Simulation summary

BaTeO₂F₄ in P1, No. 1 by HSE06 -> calculated band gap 4.56 eV
T′-La2PdO4 in I4/mmm by HSE06 -> energy of formation -2.69 eV/atom